First-principles data

Compound & Space group & System & Method & Remark & Result \\
\hline
BaSr$_5$SSe$_3$Te$_2$ & Cm, No. 8 & ε_[100] = -1.6%, uniaxial & DFT (PBEsol) & - & computed direct band gap 1.768 eV \\
HfTiCN & R3m & on the lattice of VTiCN & r2SCAN meta-GGA & - & in-plane ρλ product 8.757 10⁻¹⁶ Ω m²; ρ$_0$ × λ (∥ c) 8.290 10⁻¹⁶ Ω m² \\
trigonal Se & P3$_1$21, No. 152 & shear strain of +2.25% between the [0001] and [1$\bar{1}$00] directions & r2SCAN+D3(BJ) & doubtful: two programs disagree under rev-vdW-DF2 & mean NN distance 2.383 angstrom; min. Se–1NN distance 2.383 angstrom; d$_{max}$ from Se to its first coordination shell 2.385 angstrom \\
ordered Sn$_{0.25}$Ge$_{1.75}$C & P3m1, No. 156 & ε_[11$\bar{2}$0] = +1%, uniaxial & PET-MAD-S 1.6 (machine-learned potential) & - & strain-induced change in total energy 0.889 meV per atom; uniaxial stress (tension positive) 1.793 GPa \\
MoPt$_3$Al$_2$ & P4/mmm, No. 123 & - & BEEF-vdW & - & lowest Γ-point phonon frequency excluding acoustic modes (imaginary reported as negative) 46.87 cm-1 \\
CrZrCN & R3m, No. 160 & - & HSE06 hybrid DFT & not the ground state & formation energy -0.84 eV per atom \\
Pt$_2$CuAl$_3$ & P$\bar{3}$m1, No. 164 & - & DFT (PBEsol) & - & near-Fermi-level density of states (DOS, window half-width ≈ 0.2 eV) 0.214 states/eV per atom; Voigt–Reuss–Hill shear modulus 55.16 GPa; Young's modulus (Voigt–Reuss–Hill average) 149.8 GPa; elastic constant C$_{11}$ 279.0 GPa; elastic constant C$_{12}$ 138.2 GPa; elastic constant C$_{13}$ 112.5 GPa \\
CsRbAg$_2$Te$_2$ & P$\bar{3}$m1, No. 164 & using the CsKAg$_2$Te$_2$ cell parameters & DFT (PBEsol) & without LO-TO splitting & ω$_{max}$(Γ) 145 cm-1 \\
TlErTe$_2$ & R$\bar{3}$m, No. 166 & - & DFT (PBEsol) & not the ground state; doubtful & volume 32.6 A^3/atom \\
Ni$_3$InSn$_2$ & P6/mmm, No. 191 & under biaxial strain of -3% in the (0001) plane & DFT (PBEsol) & - & near-Fermi-level density of states (DOS, window half-width ≈ 0.2 eV) 0.387 states/eV per atom; strain-induced change in total energy 27.89 meV per atom; mean in-plane normal stress in the tension-positive convention -9.444 GPa \\
AlB$_4$P$_3$As$_2$ & R3m, No. 160 & at 6 GPa & revPBE0 & - & computed band-gap energy 1.40 eV \\
Li$_2$ZnGeTe$_4$ & I$\bar{4}$, No. 82 & - & DFT (PBEsol) & - & computed band-gap energy 0.93 eV \\